{"compound": "Sc2Li2Sn", "space_group": "P4/mbm", "method": "PET-OMat-S (machine-learned potential)", "volume [Å³/atom]": 20.2}